{"compound": "chalcopyrite MgGeSb₂ (110)", "method": "RPBE", "ΔE_ads of undissociated CO₂ at the RPBE level [eV]": -0.10}
{"compound": "Sc3S4", "space_group": "I4/mmm", "system": "(100) surface", "method": "RPBE", "ΔE_ads of undissociated CO₂ at the RPBE level [eV]": -0.10}